## HfSiO4 in the amorphous state, one Ne atom, at the migration bottleneck of one glass model, inside a ring with 2 Hf, 3 Si and 5 O members, centred 2.26 Å from the nearest atom before gas insertion, tightest contact 2.47 Å from guest Ne to host O
r²SCAN+rVV10 results
remark: not checked against measurements; a learned potential made the glass; the top is approximate, as no saddle converged
permeation energy barrier ΔE_perm (top of the easiest pathway through the glass, with the free gas as zero): 0.38 eV
migration energy Em (deepest site to the peak of the lowest-barrier path across the glass): 0.53 eV
ZPE-corrected minus uncorrected permeation barrier: 0.03 eV

## single gas-phase pair of neutral Co and Ba atoms, lowest-energy state found, with respect to the isolated atoms
scalar-relativistic Hartree-Fock results
remark: not checked against measurements
interaction potential at an internuclear distance of 2.2 Å: 3.822 eV

## Ge:Ga (Fd-3m, [Ga] = 2.0×10²⁰ cm⁻³, 0.463% of Ge sites), periodically repeated neutral dopants, lattice constants fixed at the undoped r2SCAN values
r2SCAN results
remark: not checked against measurements
theoretical shift in band-gap energy when only the dopants' lattice strain is included: 0.000 eV

## otherwise H-covered Ge/Si(001)-(2×1) with 1 ML Ge, reaction SiHCl* → Si* + HCl(g) (elimination from an adsorbed fragment; the group's Cl leaves with one of its own H atoms) bridging neighbouring atoms of two dimers in one row (Ge and Ge), A = 2.36 nm² per surface cell
HSE06-D3(BJ)//r²SCAN+rVV10 results
remark: not checked against measurements
barrier height: 2.79 eV
reverse reaction barrier relative to the adsorbed product state: 0.98 eV

## the gas-phase dissociative ionization e⁻ + CoF(CO) → CoF + CO⁺ + 2 e⁻
r²SCAN-D4//ωB97X-D3(BJ) results
remark: not checked against measurements; a ground state's spin is unsure
thermochemical threshold Eth(0 K): 16.31 eV

## amorphous In2O3, O atom (of a hydroxyl; neighbours In at 2.24 Å (which has 5 O), In at 2.31 Å (6 O), In at 2.44 Å (5 O); H at 0.972 Å; 0.97 Å from the defect) at interstitial H (charge -1; as a hydroxyl; nearest metals In at 2.6 Å, In at 2.7 Å, In at 2.7 Å, In at 3.2 Å and In at 3.2 Å)
LAK on r²SCAN geometries results
remark: such values missed their lab check; a learned potential made the glass; it may ionize in a larger cell; metals trap two of the electrons, and in HSE06 such forms are almost never as stable as charge +1; includes a lasting rearrangement of the glass
¹⁷O quadrupole coupling C_Q (eQV_zz/h): -6.70 MHz
asymmetry parameter of the nuclear quadrupole interaction: 0.29

## a-Al2O3 with a surface OH coverage of 7.2 per nm², reaction O-H* + SiH3Cl → O-SiH3* + HCl, 1.11 nm² supercell, gas pressure 10 Pa
transition-state theory on r²SCAN+rVV10 results
remark: not checked against measurements; one patch of a glass that a learned potential made; other bonds change too; the slab has a lower form
Arrhenius-form activation energy for release of the gaseous product from the surface at 250 °C: 0.16 eV
log10 of the prefactor of desorption of the gaseous product in s⁻¹ at 250 °C: 14.1
log10 of the desorption rate constant of the gaseous product in s⁻¹ at 250 °C: 12.5

## cubic (zinc blende) AlN with 8.33% cation substitution by Be and 8.33% anion substitution by O, cell and ions relaxed to zero stress, single Al44Be4N44O4 SQS cell
PBEsol results
remark: not checked against measurements
lattice parameter a: 4.346 Å

## InGaZnO4 in the amorphous state, In atom (bonded to 6 O; 3.64 Å from the defect) at an O vacancy (charge +2; the missing O was bonded to 2 In and 1 Zn; nearest metals In at 1.9 Å, In at 2.3 Å, Zn at 2.4 Å, Ga at 3.4 Å and Ga at 3.5 Å)
LAK on r²SCAN geometries results
remark: such values missed their lab check, which had only other elements; a learned potential made the glass; includes a lasting rearrangement of the glass
¹¹⁵In NQCC (C_Q): -325 MHz

## C54 TiSi2 (Fddd, no. 70), Si-vacancy-assisted migration of Si-site As, path: the lowest for long-range travel along one line
r2SCAN results
remark: not checked against measurements
Em: 0.84 eV

## cubic C (Fd-3m, no. 227), substitutional I impurity (I_{C}), defect charge +1, carrier-phonon scattering not included
r²SCAN + T-matrix and Boltzmann transport results
remark: this method missed its lab check on dopants that give free carriers; rough, as it's largely extrapolated to long waves
κL at room temperature with 1 × 10²¹ defects/cm³: 85.5 W/(m K)

## the Al adatom on Al/Ni-terminated D513 Ni2Al3(11-20), ideal cut
r2SCAN results
remark: not checked against measurements; its lowest form is Al on Ni's site plus Ni adatom; this ideal face wouldn't be stable in equilibrium
effective attempt frequency ν* (Vineyard) for migration along [001]: 6.1 THz
magnitude of the imaginary frequency at the saddle point, along [001]: 3.1 THz

## amorphous indium gallium oxide with an atomic In:Ga ratio of 3:1, In atom (neighbours O at 2.06, 2.11, 2.16, 2.25 and 2.32 Å; H at 1.89 Å; nearest metal In at 3.26 Å; 1.89 Å from the defect) at interstitial H (charge -1; as H on metal; nearest metals In at 1.9 Å, In at 2.0 Å, Ga at 3.0 Å, In at 3.1 Å and In at 3.4 Å)
r2SCAN results
remark: such values missed their lab check, which had only other elements; a learned potential made the glass; usually not the lowest form at this charge; includes a lasting rearrangement of the glass
¹¹⁵In NQCC (C_Q): 189 MHz
asymmetry parameter of the nuclear quadrupole interaction: 0.45

## amorphous In-Ga-Zn oxide (In:Ga:Zn = 1:3:2), In atom (bonded to 6 O at 2.06 to 2.43 Å), defect-free, quenched sample 4
HSE06 on r²SCAN geometries results
remark: such values missed their lab check, which had only other elements; a learned potential made the glass
¹¹⁵In NQCC (C_Q): -288 MHz

## reaction MoSCl2(g) → MoCl2(g) + S(g)
ωB97M-V//ωB97X-D3(BJ) results
remark: not checked against measurements
energy required to break the bond at T = 0 K: 4.41 eV

## tetragonal (P42/nmc) Hf0.5Zr0.5O2 with La on 3.12% of the cation sites and F on 1.56% of the anion sites, stress-free, one quasi-random Zr16Hf15LaO63F cell
r²SCAN+rVV10 results
density ρ: 8.158 g/cm3
effective polar phonon wavenumber: 172 1/cm

## initially bare InP(110), after adsorbing 4.1 HCl per nm², 1.47 nm² cell
r²SCAN+rVV10 results
number of broken back bonds per cell: 0.0

## GaAs (F-43m), As on Ga's site at the antiphase boundary on (110), after sliding sideways from the ideal structure, charge 0, relative to its site in the bulk
HSE06 on r²SCAN geometries (VASP) results
remark: not checked against measurements; the reference site may not be converged
segregation energy at a site with 1 gallium and 3 arsenic neighbours, 0.9 Å from the fault centre: -0.415 eV
segregation energy at a site with 4 arsenic neighbours, 3.0 Å from the fault centre: -0.178 eV

## sphalerite-type Al0.67Sc0.33N with 18.8% Zn occupancy of the cation sites and a compensating vacancy fraction of 6.25% on the N sites, cell and ions relaxed to zero stress, single Al23Sc16Zn9N45 SQS cell
r²SCAN+rVV10 results
average Bader charge of Al: 2.47 e
average Bader charge of Sc: 1.86 e
average Bader charge of Zn: 0.98 e
average Bader charge of N: -2.12 e

## clean W(110), reaction MoO2Cl2 → MoO2Cl* + Cl* at a full inhibitor layer of butanethiol (bound by BuSH → C4H9* + S* + ½ H2; 2.7 per nm²), less one molecule per cell,, 1.48 nm² supercell, gas pressure 10 Pa
transition-state theory on r²SCAN+rVV10 results
remark: not checked against measurements; an upper limit; with estimated vibrations
log10 of the net rate per site in s⁻¹ at 250 °C, ignoring competing reactions: 4.2
log10 of the net rate per site in s⁻¹ at 400 °C, ignoring competing reactions: 4.2
log10 of the net rate per site in s⁻¹ at 550 °C, ignoring competing reactions: 4.1

## the gas-phase reaction Ta(OEt)5 + H2S → Ta(OEt)4(SH) + EtOH
transition-state theory on r²SCAN-D4//PBE0-D3(BJ) results
remark: not checked against measurements; the saddle lies below the separated products; the barrier from the reactants' complex may be much higher
log10(k′/s⁻¹), with k′ the pseudo-first-order rate constant at 100 Pa co-reactant and 200 °C: 1.1
log10(k′/s⁻¹), with k′ the pseudo-first-order rate constant at 100 Pa co-reactant and 300 °C: 1.2
log10(k′/s⁻¹), with k′ the pseudo-first-order rate constant at 100 Pa co-reactant and 400 °C: 1.3

## α-quartz SiO2 (P3_221, no. 154), F–F complex (F_{O}–F_{i}), charge -1, spin 1/2, about C1 symmetry, nucleus: F with 1 Si at 1.74 Å, part of the defect, 2.19 Å from the atom with the most spin
HSE06 results
remark: this charge is never the stable one
Voronoi atomic spin population ρ: 0.101 electrons
Ns↑ − Ns↓ in the atom's PAW sphere: 0.005 electrons
p-orbital spin population in the atom's PAW sphere: 0.070 electrons

## dissociation of adsorbed AlH(CH3)2I into AlH(CH3)2* and I* on Al-terminated θ-CuAl2(001)
RPBE//rev-vdW-DF2 results
remark: this method puts whole depositions too far uphill
energy of reaction with all species adsorbed separately: 0.05 eV

## bare Si(100) in the p(2×2) buckled-dimer reconstruction, surface Si atom (bonded to 3 Si, and to Si of the adsorbate; 0.3 Å below the adsorbate-free surface's top heavy atom; one of 2 alike) beside reacted Si2H6 (split into 2 × SiH3 (on Si)), adsorption density 0.85 nm⁻²
HSE06 ΔSCF on r²SCAN+rVV10 geometries results
remark: its lab check passed, but had no case like this; other products may be lower
silicon 2p3/2 ionisation energy referred to the adsorbate-free surface's vacuum level after calibration against a single measured line: 104.23 eV
silicon 2p3/2 core-electron binding energy shift (ΔCEBE) from the same level in the substrate: -0.07 eV